Q: What does GGA-PBE give for InAlY2N4 in I-4m2?
A: The direction-averaged hole mass m_h (harmonic mean) is 0.847 m_e.

Task: estimate the GGA-PBE result for AlGaYN3 in P21.
Answer: direction-averaged hole mass m_h (harmonic mean) 1.360 m_e

Q: What does GLLB-SC give for ordered Ga0.5Al0.5P in Pmc21 (+1.12% shear strain between [010] and [001])?
A: The direction-averaged hole mass m_h (harmonic mean) is 0.389 m_e.

Task: estimate the r²SCAN result for ordered Na0.5Li0.5H in P4/mmm.
Answer: direction-averaged hole mass m_h (harmonic mean) 0.736 m_e

Q: What does LDA give for zirconium orthosilicate in Cm (remark: doubtful)?
A: The direction-averaged hole mass m_h (harmonic mean) is 1.863 m_e.

Task: estimate the GGA-PBE result for MgCdSSe in P3m1.
Answer: direction-averaged hole mass m_h (harmonic mean) 0.431 m_e

Task: estimate the GGA-PBEsol result for CrLiSSe in Cm (remark: doubtful).
Answer: direction-averaged hole mass m_h (harmonic mean) 0.769 m_e

Task: estimate the LDA result for AlGa2N3 in P3m1.
Answer: direction-averaged hole mass m_h (harmonic mean) 0.482 m_e